Simulation summary

We ran PBE+D3(BJ) on a nanosheet of MoAsBr (space group R3m, No. 160) (2 monolayers) and found that its mean distance to the nearest neighbour is 2.577 Å, its height between the outermost atoms is 10.11 Å and its mean spacing of the layers is 6.575 Å.
We ran rev-vdW-DF2 on a nanosheet of TiSnSSe3 (space group Pm, No. 6) (1-layer slab) and found that its density of states within about 0.2 eV of the Fermi level is 0.197 states/eV per atom.
When chalcopyrite zinc tin diarsenide is calculated with HSE06, the calculated band gap is 0.72 eV. As measured, ZnSnAs2 (I-42d) has a band gap of 0.7 eV.
When Ta3Ge5Si(001) surface (space group C2, No. 5) (d_slab = 6.7 Å) is calculated with PET-OMat-S (machine-learned potential), the surface energy is 1.44 J/m².
When a sheet of InGaSe2 (space group P3m1) (2 layers) is calculated with LDA, the calculated smallest direct gap is 0.938 eV.
We ran PBE+D3(BJ) on a neutral selenium vacancy (V_Se) (site 4 of 5) in Hf3SSe5 (space group P3m1, No. 156) (vs. pure elements, 36 atoms/cell) and found that its formation energy is 3.77 eV.
When A-cerous oxide(0001) surface (d_slab = 11.9 Å) is calculated with GGA-PBEsol, the work function is 2.62 eV. As measured, Ce2O3 (phase not stated) has a work function of 3.21 eV (1700 K, effective work function, thermionic emission).
We ran GGA-PBEsol on CeRu2Si2 (space group I4/mmm, No. 139) (remark: doubtful) and found that its density of states within about 0.2 eV of the Fermi level is 1.162 states/eV per atom and its spin polarisation near the Fermi level is 21.57 %.
When Ba2SnPbO6 (space group Fm-3m, No. 225) is calculated with GGA-PBEsol, the lattice constant a is 8.400 Å, the density is 7.805 g/cm³, the mean distance to the nearest neighbour is 2.246 Å and the mean distance from Ba to its 12 nearest neighbours is 2.970 Å.
When a nanosheet of CdMnCl4 (space group C2/m, No. 12) (2 monolayers) is calculated with LDA+U, the electron effective mass is 0.42 electron masses.
When an indium dopant on a mercury site (In_Hg) (site 2 of 2) in Cd3Hg2ZnTe6 (space group P3m1, No. 156) (25% In substitution) is calculated with LDA (remark: doubtful), the net spin moment of the cell is 0.000 μB and the largest spin moment on one atom is 0.000 μB.
We ran GGA-PBEsol on a selenium dopant on an antimony site (Se_Sb) in LiCaSb (space group P4/nmm, No. 129) (1 in every 8, with +1% equibiaxial strain parallel to (001) in the ordered crystal's frame) and found that its substitution energy is -0.44 eV.